DFT results

Within DFT (r2SCAN), the 13 non-hydroxyl O atoms (those within 4 Å of the defect) at interstitial H (charge -1; as a hydroxyl; nearest metals Ga at 2.5 Å, In at 2.6 Å, In at 2.7 Å, Ga at 2.8 Å and In at 3.5 Å) in amorphous InGaO_x (In/Ga = 2/1) (remark: not checked against measurements; a learned potential made the glass; it may ionize in a larger cell; metals trap two of the electrons, and in HSE06 such forms are almost never as stable as charge +1; without the cell's charged background, about 0.2 eV higher per unit of positive charge) is found to have a mean initial-state O 1s binding-energy shift (relative to the same atoms without the defect) of -0.13 eV.

Within DFT (r2SCAN), the 24 O atoms (those within 4 Å of the defect) at an O vacancy with two H 4.3 Å away (charge 0; as two H on metals; the missing O was bonded to 4 In; the metals nearest to the vacant site are In at 2.2 Å, In at 2.7 Å, In at 2.7 Å, In at 2.9 Å and Zn at 3.0 Å) in amorphous In-Zn oxide (In:Zn = 1:2) (remark: not checked against measurements; a learned potential made the glass; includes a lasting rearrangement of the glass) is found to have a mean initial-state O 1s binding-energy shift (relative to the same atoms without the defect) of -0.13 eV.

The 12 O atoms (those within 4 Å of the defect) at an O vacancy (charge 0; the missing O was bonded to 2 Ga and 1 Zn; nearest metals Ga at 1.6 Å, Ga at 1.7 Å, Zn at 2.6 Å, Ga at 3.0 Å and Ga at 3.3 Å) in amorphous Ga-Zn oxide (Ga:Zn = 5:1) was studied in DFT (r2SCAN) (remark: not checked against measurements; a learned potential made the glass), where its mean initial-state O 1s binding-energy shift (relative to the same atoms without the defect) equals -0.06 eV.

The 13 O atoms (those within 4 Å of the defect) at interstitial H (charge -1; as H on metal; nearest metals Zn at 1.7 Å, Zn at 1.8 Å, Ga at 3.0 Å, Ga at 3.1 Å and Ga at 3.1 Å) in amorphous GaZnO_x (Ga/Zn = 1/1) was studied in DFT (r2SCAN) (remark: not checked against measurements; a learned potential made the glass; usually not the lowest form at this charge; without the cell's charged background, about 0.2 eV higher per unit of positive charge), where its mean initial-state O 1s binding-energy shift (relative to the same atoms without the defect) equals -0.24 eV.

The 12 O atoms (those within 4 Å of the defect) at an O vacancy (charge 0; the missing O was bonded to 1 In and 2 Ga; nearest metals In at 1.6 Å, Ga at 1.7 Å, Ga at 2.4 Å, Ga at 3.2 Å and Ga at 3.7 Å) in amorphous InGaO_x (In/Ga = 1/2) was studied in DFT (r2SCAN) (remark: not checked against measurements; a learned potential made the glass), where its mean initial-state O 1s binding-energy shift (relative to the same atoms without the defect) equals -0.02 eV.

The 11 non-hydroxyl O atoms (those within 4 Å of the defect) at interstitial H (charge -1; as a hydroxyl; nearest metals Zn at 2.6 Å, Zn at 2.6 Å, Zn at 2.6 Å, Ga at 2.7 Å and Zn at 2.7 Å) in a-InGaZnO (In:Ga:Zn = 1:3:6) was studied in DFT (r2SCAN) (remark: not checked against measurements; a learned potential made the glass; metals trap two of the electrons, and in HSE06 such forms are almost never as stable as charge +1; includes a lasting rearrangement of the glass; without the cell's charged background, about 0.2 eV higher per unit of positive charge), where its mean initial-state O 1s binding-energy shift (relative to the same atoms without the defect) equals -0.15 eV.

Within DFT (r2SCAN), the 9 non-hydroxyl O atoms (those within 4 Å of the defect) at interstitial H (charge -1; as a hydroxyl; nearest metals Zn at 2.4 Å, In at 2.5 Å, Zn at 2.7 Å, In at 2.9 Å and In at 3.0 Å) in a-InGaZnO (In:Ga:Zn = 2:1:2) (remark: not checked against measurements; a learned potential made the glass; it may ionize in a larger cell; metals trap two of the electrons, and in HSE06 such forms are almost never as stable as charge +1; without the cell's charged background, about 0.2 eV higher per unit of positive charge) is found to have a mean initial-state O 1s binding-energy shift (relative to the same atoms without the defect) of -0.10 eV.

The 17 O atoms (those within 4 Å of the defect) at an O vacancy with one H 2.1 Å away (charge -1; as H on metal; the missing O was bonded to 3 In; the metals nearest to the vacant site are In at 1.6 Å, In at 1.8 Å, In at 2.1 Å, In at 3.6 Å and In at 3.8 Å) in amorphous In2O3 was studied in DFT (r2SCAN) (remark: not checked against measurements; a learned potential made the glass; it may ionize in a larger cell; metals trap two of the electrons, and in HSE06 such forms are almost never as stable as charge +1; without the cell's charged background, about 0.2 eV higher per unit of positive charge), where its mean initial-state O 1s binding-energy shift (relative to the same atoms without the defect) equals -0.07 eV.

Within DFT (r2SCAN), the 14 O atoms (those within 4 Å of the defect) at an O vacancy holding one H (charge +1; as H on metal; the missing O was bonded to 1 In and 2 Zn; nearest metals Zn at 1.9 Å, In at 1.9 Å, Zn at 2.4 Å, In at 3.4 Å and In at 3.5 Å) in amorphous InZnO_x (In/Zn = 2/1) (remark: not checked against measurements; a learned potential made the glass; without the cell's charged background, about 0.2 eV higher per unit of positive charge) is found to have a mean initial-state O 1s binding-energy shift (relative to the same atoms without the defect) of 0.02 eV.

Within DFT (r2SCAN), the 11 O atoms (those within 4 Å of the defect) at interstitial H (charge -1; as H on metal; nearest metals Ga at 1.6 Å, Ga at 3.3 Å, Ga at 3.4 Å, Ga at 3.5 Å and Ga at 3.5 Å) in amorphous GaZnO_x (Ga/Zn = 2/1) (remark: not checked against measurements; a learned potential made the glass; usually not the lowest form at this charge; without the cell's charged background, about 0.2 eV higher per unit of positive charge) is found to have a mean initial-state O 1s binding-energy shift (relative to the same atoms without the defect) of -0.16 eV.

The 12 O atoms (those within 4 Å of the defect) at an O vacancy (charge +2; the missing O was bonded to 1 Ga and 3 Zn; nearest metals Zn at 2.0 Å, Zn at 2.4 Å, Zn at 2.6 Å, Ga at 2.6 Å and Zn at 3.0 Å) in amorphous GaZnO_x (Ga/Zn = 1/5) was studied in DFT (r2SCAN) (remark: not checked against measurements; a learned potential made the glass; without the cell's charged background, about 0.2 eV higher per unit of positive charge), where its mean initial-state O 1s binding-energy shift (relative to the same atoms without the defect) equals 0.16 eV.

Within DFT (r2SCAN), the 105 O atoms in a-InGaZnO (In:Ga:Zn = 10:1:1) (defect-free quenched configuration #6) (remark: not checked against measurements; a learned potential made the glass) is found to have a mean initial-state O 1s binding-energy shift (of the 8 bonded to 2 In and 1 Ga, relative to the mean of all) of -0.05 eV, a mean initial-state O 1s binding-energy shift (of the 3 bonded to 2 In and 2 Zn, relative to the mean of all) of -0.13 eV, a mean initial-state O 1s binding-energy shift (of the 22 bonded to 3 In, relative to the mean of all) of -0.30 eV, a mean initial-state O 1s binding-energy shift (of the 10 bonded to 3 In and 1 Ga, relative to the mean of all) of 0.22 eV, a mean initial-state O 1s binding-energy shift (of the 15 bonded to 3 In and 1 Zn, relative to the mean of all) of 0.13 eV and a mean initial-state O 1s binding-energy shift (of the 40 bonded to 4 In, relative to the mean of all) of 0.08 eV.

Within DFT (r2SCAN), the 19 O atoms (those within 4 Å of the defect) at an O vacancy with one H 2.9 Å away (charge -1; as H on metal; the missing O was bonded to 1 In and 2 Ga; the metals nearest to the vacant site are Ga at 1.4 Å, Ga at 1.6 Å, In at 2.2 Å, Ga at 2.8 Å and Ga at 3.5 Å) in a-InGaZnO (In:Ga:Zn = 2:3:1) (remark: not checked against measurements; a learned potential made the glass; metals trap two of the electrons, and in HSE06 such forms are almost never as stable as charge +1; without the cell's charged background, about 0.2 eV higher per unit of positive charge) is found to have a mean initial-state O 1s binding-energy shift (relative to the same atoms without the defect) of -0.16 eV.

Within DFT (r2SCAN), the 12 non-hydroxyl O atoms (those within 4 Å of the defect) at interstitial H (charge +1; as a hydroxyl; nearest metals In at 2.5 Å, Ga at 2.6 Å, Zn at 2.6 Å, In at 2.6 Å and In at 2.7 Å) in a-InGaZnO (In:Ga:Zn = 3:1:1) (remark: not checked against measurements; a learned potential made the glass; without the cell's charged background, about 0.2 eV higher per unit of positive charge) is found to have a mean initial-state O 1s binding-energy shift (relative to the same atoms without the defect) of 0.18 eV.

The 11 O atoms (those within 4 Å of the defect) at an O vacancy holding one H (charge +1; as H on metal; the missing O was bonded to 4 Zn; nearest metals Zn at 1.9 Å, Zn at 2.0 Å, Zn at 2.2 Å, Zn at 2.3 Å and Zn at 2.7 Å) in amorphous InZnO_x (In/Zn = 1/5) was studied in DFT (r2SCAN) (remark: not checked against measurements; a learned potential made the glass; without the cell's charged background, about 0.2 eV higher per unit of positive charge), where its mean initial-state O 1s binding-energy shift (relative to the same atoms without the defect) equals 0.13 eV.

The 11 O atoms (those within 4 Å of the defect) at an O vacancy (charge +2; the missing O was bonded to 2 In and 1 Ga; nearest metals In at 2.5 Å, Ga at 2.6 Å, In at 2.6 Å, In at 3.2 Å and In at 3.5 Å) in a-InGaZnO (In:Ga:Zn = 4:1:1) was studied in DFT (r2SCAN) (remark: not checked against measurements; a learned potential made the glass; without the cell's charged background, about 0.2 eV higher per unit of positive charge), where its mean initial-state O 1s binding-energy shift (relative to the same atoms without the defect) equals 0.14 eV.

Within DFT (r2SCAN), the 12 O atoms (those within 4 Å of the defect) at an O vacancy (charge +2; the missing O was bonded to 1 In and 3 Zn; nearest metals Zn at 2.2 Å, Zn at 2.4 Å, Zn at 2.4 Å, In at 2.6 Å and Zn at 3.1 Å) in amorphous InZnO_x (In/Zn = 1/3) (remark: not checked against measurements; a learned potential made the glass; without the cell's charged background, about 0.2 eV higher per unit of positive charge) is found to have a mean initial-state O 1s binding-energy shift (relative to the same atoms without the defect) of 0.15 eV.

Within DFT (r2SCAN), the 12 O atoms (those within 4 Å of the defect) at an O vacancy (charge 0; the missing O was bonded to 2 In, 1 Ga and 1 Zn; nearest metals Ga at 1.5 Å, In at 2.1 Å, In at 2.6 Å, Zn at 2.9 Å and Zn at 3.0 Å) in amorphous In-Ga-Zn oxide (In:Ga:Zn = 3:2:1) (remark: not checked against measurements; a learned potential made the glass) is found to have a mean initial-state O 1s binding-energy shift (relative to the same atoms without the defect) of -0.03 eV.

Within DFT (r2SCAN), the 12 O atoms (those within 4 Å of the defect) at an O vacancy (charge +2; the missing O was bonded to 3 Ga; nearest metals Ga at 2.1 Å, Ga at 2.2 Å, Ga at 3.0 Å, Ga at 3.1 Å and Ga at 3.3 Å) in a-Ga2O3 (remark: not checked against measurements; a learned potential made the glass; without the cell's charged background, about 0.2 eV higher per unit of positive charge) is found to have a mean initial-state O 1s binding-energy shift (relative to the same atoms without the defect) of 0.46 eV.